1. CaZnSe2 [R-3m, rhombohedral]: hybrid DFT (HSE06) computed lowest direct band-gap energy E_dir 2.634 eV, harmonic average of the effective mass of holes over crystal directions 0.384 m_e, VRH shear modulus G 16.73 GPa, isotropic Young's modulus in the Voigt–Reuss–Hill (VRH) scheme 46.09 GPa, c11 93.39 GPa, c12 55.18 GPa
2. KNaNb2O6 [Pm]: DFT-LDA computed lowest direct band-gap energy E_dir 2.297 eV